Calculated properties

ωB97M-V//ωB97X-D3(BJ) run on gaseous InCl(NMe3), name: chloro(trimethylamine)indium finished: spin multiplicity of the lowest electronic state = 1
ωB97M-V//PBE0-D3(BJ) run on gaseous MoF3Cl2 finished: ground-state spin multiplicity, M = 2S + 1 = 2
ωB97M-V//ωB97X-D3(BJ) run on gaseous Rh(CO)(NH3)⁺, cation of: ammine(carbonyl)rhodium (remark: a ground state's spin is unsure) finished: spin multiplicity of the lowest electronic state = 3
ωB97M-V//ωB97X-D3(BJ) run on gaseous AlH(NMe2)⁺, cation of: (dimethylamido)hydridoaluminium finished: spin multiplicity of the lowest electronic state = 1